Calculated properties

* Ba$_2$TlNbO$_6$ (R-3), Na substituting for Ba, 1 in 8: r2SCAN cell length a 5.957 Å, lattice parameter c 14.49 Å, mean dopant–neighbour distance over the 12 closest atoms 3.019 Å, volume change per atom -0.796 %
* MgZnSeTe (R3m), neutral Se-on-Te antisite, 28-atom cell: r2SCAN average outward relaxation of the first-neighbor shell around the defect -0.155 Å, greatest distance moved by any host atom 0.166 Å
* Zr$_3$AuC (Cmcm), (110) slab, 6.5 Å film: r2SCAN γ$_{surf}$ 2.04 J/m2
* Ca$_4$MgAg$_3$ (P4/mmm), neutral Ag vacancy (site 3 of 3), 32-atom cell, from the pure elements: r2SCAN+SOC (remark: doubtful: it includes the strain energy of another functional's geometry) E$_{form}$ 0.67 eV
* YAgCuIn (F-43m): WC N(E) within ~0.2 eV of E$_F$ 0.358 states/eV per atom, mean Fermi speed 6.956 10⁵ m/s
* Ti$_2$PtNi$_2$ (P4/mbm): vdW-DF3-opt2 N(E) within ~0.2 eV of E$_F$ 0.618 states/eV per atom
* AuIn$_2$ (P31m): TM N(E) within ~0.4 eV of E$_F$ 0.414 states/eV per atom
* CsScCdBr$_6$ (P312), (11-20) slab, 3.5 Å film: r2SCAN E$_{vac}$ − E$_{VBM}$ 6.68 eV
* K$_3$NbSe$_2$Te$_2$ (Fmm2), (110) slab, 16.2 Å film: HISS E$_{vac}$ − E$_{VBM}$ 5.83 eV
* Au$_2$Ag$_3$ (Fdd2), (010) slab, 10.5 Å film: r2SCAN (remark: doubtful: the cells may differ in a second way, such as a distortion that only some of them made, so their differences needn't come from the stated change) γ$_{surf}$ 0.93 J/m2
* BaInTaO$_5$ (C2/c), neutral In-on-Ta antisite, 32-atom cell: r2SCAN total spin magnetic moment of the cell 2 μB, maximum atom-resolved spin moment 0.531 μB
* Mn$_3$Fe$_3$Ge$_2$ (P-6m2), neutral B in an interstitial position, 24-atom cell: HSE06 N(E) within ~0.4 eV of E$_F$ 0.336 states/eV per atom, electron spin polarization in an energy window around E$_F$ -24.14 %, total spin magnetic moment of the cell 57.56 μB, maximum atom-resolved spin moment 3.872 μB
* MnFe2Ni3 (P4/nmm), (101) surface, 9.9 Å film: PBEsol N(E) within ~0.2 eV of E$_F$ 1.168 states/eV per atom, electron spin polarization in an energy window around E$_F$ -13.03 %, maximum atom-resolved spin moment 3.636 μB
* BaSr$_2$Sc$_2$O$_6$ (I4/mmm), Bi substituting for Sr, 1 in 6: PBEsol (remark: doubtful) total spin magnetic moment of the cell 0.125 μB, maximum atom-resolved spin moment 0.004 μB
* SrIr2P2 (P32), Fe substituting for Ir (site 1 of 2), 1 in 18: PET-OMat-S (machine-learned potential) substitution energy E$_{sub}$ 0.36 eV
* HfTi$_2$N$_2$ (Immm), (010) slab, 8.2 Å film: r2SCAN avg. NN distance r$_{NN}$ 2.067 Å, slab thickness d between the centres of the outermost atoms 6.348 Å, minimum nearest-neighbour distance 1.992 Å
* PuOs$_2$Si$_2$ (I4/mmm), (100) slab, 4.1 Å film: TM (remark: doubtful) magnetic moment 0.77 μB per atom
* Al$_2$TaNbO$_8$ (Cm): SevenNet-l3i5 (machine-learned potential) modulus of rigidity (Hill average) 71.75 GPa, Young's modulus E in the Hill approximation 189.5 GPa, ν$_H$ 0.321
* BaPd2SnSb (P4/nmm), (100) surface, 9.3 Å film: HISS N(E) within ~0.2 eV of E$_F$ 0.522 states/eV per atom
* AlBN2 (R3m), neutral B-on-Al antisite, 52-atom cell: GW (G0W0 from r2SCAN) calculated largest gap near E$_F$ 4.598 eV, calculated gap between the highest occupied and lowest unoccupied levels 4.598 eV
* Li$_2$HgBr$_4$ (I-4): HSE06 cell length a 5.928 Å, lattice parameter c 12.00 Å, density ρ 4.207 g/cm³, avg. NN distance r$_{NN}$ 2.554 Å, mean nearest-neighbour (NN) distance of lithium for a coordination number of 4 2.540 Å
* RhB (P6$_3$/mmc): PET-OMAD-S (machine-learned potential) volume 9.9 Å3/atom
* MgScIr4Ga2 (P4/mmm), neutral Ga-on-Mg antisite, 32-atom cell, from the pure elements: SevenNet-l3i5 (machine-learned potential) E$_{form}$ -0.17 eV
* TiVO4 (Pca21), Sb substituting for V, 1 in 8: PBEsol (remark: doubtful: the cell isn't fully relaxed) total spin magnetic moment of the cell 8 μB, maximum atom-resolved spin moment 0.906 μB